orthorhombic Au5Mo (Cmmm) by HSEsol (remark: not the ground state) -> theoretical electronic band gap 0.00 eV
orthorhombic S2Si by rVV10 -> theoretical electronic band gap 2.44 eV
chalcopyrite ZnGeSb2 (I-42d), +1.5% biaxial strain in the (001) plane by HSE -> theoretical electronic band gap 0.31 eV
monoclinic F8OW2 (C2/m) by HSE (remark: doubtful: the cells may be in different spin or electronic states, so their differences needn't come from the stated change) -> theoretical electronic band gap 1.06 eV
rhombohedral In2LiNbO6 (R3) by DFT-LDA -> theoretical electronic band gap 2.84 eV
tetragonal Fe3GeNi4 (P4/mmm), at 8 GPa by HSE (remark: doubtful: the cell isn't fully relaxed) -> theoretical electronic band gap 0.00 eV
tetragonal AuCuHgS4Si (I-4) by OFR2 (remark: doubtful: the gap is so narrow that the bands may be crossed or inverted) -> theoretical electronic band gap 0.13 eV
3R-AlCuO2, +2% strain along the [0001] axis, no transverse cell relaxation by HSE -> theoretical electronic band gap 3.27 eV
monoclinic ordered GeS1.5Se0.5 (Pm), +2% isotropic strain within the (100) plane by B1WC -> theoretical electronic band gap 1.07 eV
cotunnite HfO2 (Pnma) by HISS -> theoretical electronic band gap 5.85 eV; vs measured: HfO2 (phase not stated): band gap = 6.0 eV (gate dielectric)
orthorhombic As4Se3 (Pnma) by HSE06+D3(BJ) -> theoretical electronic band gap 1.74 eV
rhombohedral CO3Sr (R3m), +1% [1-100] uniaxial strain by HSE12s -> theoretical electronic band gap 6.69 eV
tetragonal ordered LaOCl0.5I0.5 (P4mm) by HSE -> theoretical electronic band gap 4.86 eV
orthorhombic C2HfTi2 (Immm) by HSE -> theoretical electronic band gap 0.00 eV
orthorhombic CuP3Si2 (Imm2), at 12 GPa by PBE0 -> theoretical electronic band gap 0.80 eV
rhombohedral AlFe4Si2V (R-3m) by DD-r²SCANH+SOC -> theoretical electronic band gap 0.92 eV